crystal & space group & system & method & remark & top zone-centre optical mode [cm^-1] \\
\hline
rhombohedral PtW$_{3}$Hf$_{2}$ & R$\bar{3}$m & - & PET-OMat-S (machine-learned potential) & without LO-TO splitting & 249 \\
tetragonal ZnCd$_{2}$SeTe$_{2}$ & I$\bar{4}$m2 & - & rev-vdW-DF2 & without LO-TO splitting & 170 \\
ZnAlAsSe & R3m & - & PBEsol+D3 & without LO-TO splitting & 376 \\
cubic GaCoFeV & F$\bar{4}$3m & - & SevenNet-l3i5 (machine-learned potential) & without LO-TO splitting & 222 \\
monoclinic GaIn$_{5}$As$_{2}$P$_{4}$ & C2 & - & PBEsol & without LO-TO splitting & 340 \\
SrMg2Se3 & Immm & - & r2SCAN & without LO-TO splitting & 247 \\
SrPd & R-3m & - & HSE06 & without LO-TO splitting & 186 \\
orthorhombic Al$_{3}$BP$_{3}$As & Pmm2 & -0.5% biaxial strain in the (001) plane & r2SCAN & without LO-TO splitting & 641 \\
In6P3AsSb2 & P3m1 & -1.5% uniaxial strain along [1-100], other dimensions held & PBEsol & without LO-TO splitting & 316 \\
cubic In$_{2}$NiPd & Fm$\bar{3}$m & - & LDA & without LO-TO splitting & 165 \\
SrZrPb2O7 & C2 & - & r2SCAN & without LO-TO splitting & 696 \\
tetragonal Al$_{6}$PdCa & P4/mmm & - & HSE06 & without LO-TO splitting & 408 \\